Within DFT-PBEsol, CdPb2S3 [No. 71] ((001) plane strained biaxially by -1.6%) (remark: doubtful) is found to have an ε_∞ (isotropic average) of 14.77 and a direction-averaged n(0) of 3.843. K3Na3Sb2AsH3 [No. 146] was studied in DFT (LDA) (remark: doubtful), where its ε_∞ (isotropic average) equals 6.090 and its direction-averaged n(0) equals 2.468. Within PBEsol+U, MgBe2ZnSe4 [No. 111] is found to have an ε_∞ (isotropic average) of 5.951, a direction-averaged n(0) of 2.439 and a n_e − n_o of 0.011. Tl2PbBr2I2 [No. 12] was studied in DFT-PBEsol, where its ε_∞ (isotropic average) equals 6.167 and its direction-averaged n(0) equals 2.483. Cs2CdZrO4 [No. 82] was studied in DFT-r2SCAN, where its ε_∞ (isotropic average) equals 3.281, its direction-averaged n(0) equals 1.811 and its n_e − n_o equals -0.044. PbSnO3 [No. 148] was studied in DFT-PBEsol, where its ε_∞ (isotropic average) equals 4.905, its direction-averaged n(0) equals 2.215 and its n_e − n_o equals -0.090. Sc2YAlN4 [P3m1] was studied in AM05, where its ε_∞ (isotropic average) equals 6.696, its direction-averaged n(0) equals 2.588 and its n_e − n_o equals 0.037. K2TlInO4 [No. 10] was studied in DFT (LDA), where its ε_∞ (isotropic average) equals 4.455 and its direction-averaged n(0) equals 2.111. Within DFT-PBEsol, MgGeSe2 [No. 164] (remark: doubtful) is found to have an ε_∞ (isotropic average) of 13.91 and a direction-averaged n(0) of 3.730. SrCaB4C4 [I422] was studied in SG4 (remark: doubtful), where its ε_∞ (isotropic average) equals 14.88 and its direction-averaged n(0) equals 3.857. Y2ScInN4 [Cmmm] (at 2 GPa) was studied in DFT-r2SCAN (remark: doubtful), where its ε_∞ (isotropic average) equals 8.544 and its direction-averaged n(0) equals 2.923. Cd2MgHg2ZnS6 [No. 8] was studied in DFT-PBEsol (remark: doubtful), where its ε_∞ (isotropic average) equals 6.878 and its direction-averaged n(0) equals 2.623. Mg2Si2P3Bi [No. 5] was studied in r²SCAN+D4 (remark: doubtful), where its ε_∞ (isotropic average) equals 9.548 and its direction-averaged n(0) equals 3.090. BeZnTe2 [P-4m2] was studied in DFT-PBEsol, where its ε_∞ (isotropic average) equals 8.237, its direction-averaged n(0) equals 2.870 and its n_e − n_o equals 0.014. Within r²SCAN+D3(BJ)-ATM, CdZn3W4O16 [No. 3] (using the MgZn3W4O16 cell parameters) is found to have an ε_∞ (isotropic average) of 4.891 and a direction-averaged n(0) of 2.212. Within DFT-r2SCAN, NaPdPS4 [No. 140] is found to have an ε_∞ (isotropic average) of 5.183 and a direction-averaged n(0) of 2.277.